First-principles data

Bi2AlS4Cl (C2/m) by LAK (remark: doubtful: it includes the strain energy of another functional's geometry) => E_form -0.80 eV atom⁻¹